{"formula": "orthorhombic AgCuInNi2Sn", "sg": "Amm2", "xc": "SG4", "average DOS within approximately ±0.4 eV of the Fermi level [states/eV per atom]": 0.485}
{"formula": "Ta2Nb3Ru5", "sg": "P2/m", "case": "neutral Ta vacancy, 30-atom cell, from the pure elements", "xc": "DFT-PBEsol", "formation enthalpy [eV]": 3.30}
{"formula": "tetragonal BrClLi2", "sg": "I-42d", "xc": "evGW0@r²SCAN", "computed largest eigenvalue gap in the neighborhood of the Fermi level [eV]": 8.110, "computed ε(lowest unoccupied) − ε(highest occupied) [eV]": 8.110}
{"formula": "monoclinic Ca3Pt4Si2", "sg": "C2/m", "xc": "AM05", "average DOS within approximately ±0.4 eV of the Fermi level [states/eV per atom]": 0.475}
{"formula": "WRuCuNi", "sg": "Pmmm", "xc": "DFT-PBEsol", "bulk modulus B [GPa]": 270}
{"formula": "monoclinic Ba3BiCl3Sb2Sr3", "sg": "Cm", "xc": "DFT-PBEsol", "remark": "doubtful", "average electron effective mass [m_e]": 0.40}
{"formula": "tetragonal B2CRh2Sm", "sg": "I4/mmm", "xc": "DFT-PBEsol", "cell volume per atom [A^3/atom]": 12.3}
{"formula": "Tl2Pt2O7", "sg": "Fd-3m", "case": "In substituting for Tl, 1 in 8", "xc": "DFT-HSE06", "remark": "doubtful: it includes the strain energy of another functional's geometry", "energy of substitution [eV]": -2.43}